In30.6Ga5.1Hf3.5O60.7 glass by r2SCAN+rVV10 (remark: a learned potential made the glass) → cv (harmonic, 500 K) 0.414 kJ/(kg K), cv (harmonic, 600 K) 0.426 kJ/(kg K)
Ta17.4Ba6.4Ga5.7Ge4O66.5 glass by r2SCAN+rVV10 (remark: a learned potential made the glass) → cv (harmonic, 500 K) 0.381 kJ/(kg K), cv (harmonic, 600 K) 0.395 kJ/(kg K)
amorphous Si61Al39 oxynitride with 17% N by r2SCAN+rVV10 (remark: a learned potential made the glass) → cv (harmonic, 100 K) 0.235 kJ/(kg K), cv (harmonic, 150 K) 0.395 kJ/(kg K), cv (harmonic, 200 K) 0.534 kJ/(kg K), cv (harmonic, 250 K) 0.650 kJ/(kg K), cv (harmonic, 300 K) 0.747 kJ/(kg K), cv (harmonic, 400 K) 0.890 kJ/(kg K)
Ta16.7Nb8.9Bi4.2O70.2 glass by r2SCAN+rVV10 (remark: a learned potential made the glass) → cv (harmonic, 500 K) 0.378 kJ/(kg K), cv (harmonic, 600 K) 0.391 kJ/(kg K)
amorphous Si69Ti13B11Al7 oxide by r2SCAN+rVV10 (remark: a learned potential made the glass) → cv (harmonic, 500 K) 0.962 kJ/(kg K), cv (harmonic, 600 K) 1.02 kJ/(kg K)
Hf19.8Al16.2O64 glass by r2SCAN+rVV10 (remark: a learned potential made the glass) → cv (harmonic, 500 K) 0.433 kJ/(kg K), cv (harmonic, 600 K) 0.451 kJ/(kg K)
SiB2.722C0.333N1.5 glass (2.467 g/cm3) by r2SCAN+rVV10 (remark: a learned potential made the glass) → cv (harmonic, 100 K) 0.186 kJ/(kg K), cv (harmonic, 150 K) 0.372 kJ/(kg K), cv (harmonic, 200 K) 0.557 kJ/(kg K), cv (harmonic, 250 K) 0.726 kJ/(kg K), cv (harmonic, 300 K) 0.871 kJ/(kg K), cv (harmonic, 400 K) 1.10 kJ/(kg K)
Hf18.7Si11.5Al3.7O66 glass by r2SCAN+rVV10 (remark: a learned potential made the glass) → cv (harmonic, 100 K) 0.141 kJ/(kg K), cv (harmonic, 150 K) 0.214 kJ/(kg K), cv (harmonic, 200 K) 0.273 kJ/(kg K), cv (harmonic, 250 K) 0.320 kJ/(kg K), cv (harmonic, 300 K) 0.357 kJ/(kg K), cv (harmonic, 400 K) 0.408 kJ/(kg K)
La26Al14O60 glass by r2SCAN+rVV10 (remark: a learned potential made the glass) → cv (harmonic, 100 K) 0.185 kJ/(kg K), cv (harmonic, 150 K) 0.264 kJ/(kg K), cv (harmonic, 200 K) 0.321 kJ/(kg K), cv (harmonic, 250 K) 0.363 kJ/(kg K), cv (harmonic, 300 K) 0.393 kJ/(kg K), cv (harmonic, 400 K) 0.432 kJ/(kg K)
GaGeSe glass (atomic ratio Ga:Ge:Se = 15:20:65) by r2SCAN+rVV10 (remark: a learned potential made the glass) → cv (harmonic, 500 K) 0.320 kJ/(kg K), cv (harmonic, 600 K) 0.322 kJ/(kg K)
Bi15.8Te20.1O64 glass by r2SCAN+rVV10 (remark: a learned potential made the glass) → cv (harmonic, 500 K) 0.331 kJ/(kg K), cv (harmonic, 600 K) 0.339 kJ/(kg K)
Zn17.5Si7.8Sn6.3W5.6O62.7 glass by r2SCAN+rVV10 (remark: a learned potential made the glass) → cv (harmonic, 500 K) 0.522 kJ/(kg K), cv (harmonic, 600 K) 0.543 kJ/(kg K)
Hf15.2Si12.1Al7.3O65.5 glass by r2SCAN+rVV10 (remark: a learned potential made the glass) → cv (harmonic, 100 K) 0.149 kJ/(kg K), cv (harmonic, 150 K) 0.230 kJ/(kg K), cv (harmonic, 200 K) 0.297 kJ/(kg K), cv (harmonic, 250 K) 0.351 kJ/(kg K), cv (harmonic, 300 K) 0.393 kJ/(kg K), cv (harmonic, 400 K) 0.453 kJ/(kg K)
amorphous Ta62Si38 by r2SCAN meta-GGA (remark: a learned potential made the glass) → cv (harmonic, 500 K) 0.195 kJ/(kg K), cv (harmonic, 600 K) 0.198 kJ/(kg K)
SiCN:H glass (64 at.% Si, 10 at.% C, 18 at.% N and 8 at.% H, 2.535 g/cm3) by r2SCAN+rVV10 (remark: a learned potential made the glass) → cv (harmonic, 500 K) 0.940 kJ/(kg K), cv (harmonic, 600 K) 0.989 kJ/(kg K)
La19.6Bi15.3Hf4.3O60.9 glass by r2SCAN+rVV10 (remark: a learned potential made the glass) → cv (harmonic, 100 K) 0.148 kJ/(kg K), cv (harmonic, 150 K) 0.200 kJ/(kg K), cv (harmonic, 200 K) 0.235 kJ/(kg K), cv (harmonic, 250 K) 0.259 kJ/(kg K), cv (harmonic, 300 K) 0.275 kJ/(kg K), cv (harmonic, 400 K) 0.294 kJ/(kg K)
Zr17.4Bi8.7Ti8.7O65.2 glass by r2SCAN+rVV10 (remark: a learned potential made the glass) → cv (harmonic, 100 K) 0.164 kJ/(kg K), cv (harmonic, 150 K) 0.249 kJ/(kg K), cv (harmonic, 200 K) 0.314 kJ/(kg K), cv (harmonic, 250 K) 0.361 kJ/(kg K), cv (harmonic, 300 K) 0.396 kJ/(kg K), cv (harmonic, 400 K) 0.438 kJ/(kg K)
glassy FeSiB (atomic ratio Fe:Si:B = 70:13:17) by r2SCAN meta-GGA (remark: a learned potential made the glass) → cv (harmonic, 500 K) 0.525 kJ/(kg K), cv (harmonic, 600 K) 0.535 kJ/(kg K)
amorphous As22Ge15Te63 by r2SCAN+rVV10 (remark: a learned potential made the glass) → cv (harmonic, 100 K) 0.181 kJ/(kg K), cv (harmonic, 150 K) 0.205 kJ/(kg K), cv (harmonic, 200 K) 0.216 kJ/(kg K), cv (harmonic, 250 K) 0.221 kJ/(kg K), cv (harmonic, 300 K) 0.224 kJ/(kg K), cv (harmonic, 400 K) 0.227 kJ/(kg K)
AsTeSe glass (atomic ratio As:Te:Se = 13:31:56) by r2SCAN+rVV10 (remark: a learned potential made the glass) → cv (harmonic, 500 K) 0.263 kJ/(kg K), cv (harmonic, 600 K) 0.264 kJ/(kg K)
amorphous Hf75Ti16Sr9 oxide by r2SCAN+rVV10 (remark: a learned potential made the glass) → cv (harmonic, 500 K) 0.360 kJ/(kg K), cv (harmonic, 600 K) 0.372 kJ/(kg K)
amorphous Ge30Ga15Se55 by r2SCAN+rVV10 (remark: a learned potential made the glass) → cv (harmonic, 100 K) 0.227 kJ/(kg K), cv (harmonic, 150 K) 0.273 kJ/(kg K), cv (harmonic, 200 K) 0.295 kJ/(kg K), cv (harmonic, 250 K) 0.306 kJ/(kg K), cv (harmonic, 300 K) 0.313 kJ/(kg K), cv (harmonic, 400 K) 0.320 kJ/(kg K)
Hf21.4Mg15.5La1.9O61.2 glass by r2SCAN+rVV10 (remark: a learned potential made the glass) → cv (harmonic, 100 K) 0.138 kJ/(kg K), cv (harmonic, 150 K) 0.213 kJ/(kg K), cv (harmonic, 200 K) 0.272 kJ/(kg K), cv (harmonic, 250 K) 0.316 kJ/(kg K), cv (harmonic, 300 K) 0.348 kJ/(kg K), cv (harmonic, 400 K) 0.388 kJ/(kg K)
Si–Sr–O–N glass (32.5 at.% Si, 10.8 at.% Sr, 18.7 at.% O and 38 at.% N) by r2SCAN+rVV10 (remark: a learned potential made the glass) → cv (harmonic, 100 K) 0.203 kJ/(kg K), cv (harmonic, 150 K) 0.319 kJ/(kg K), cv (harmonic, 200 K) 0.420 kJ/(kg K), cv (harmonic, 250 K) 0.504 kJ/(kg K), cv (harmonic, 300 K) 0.575 kJ/(kg K), cv (harmonic, 400 K) 0.679 kJ/(kg K)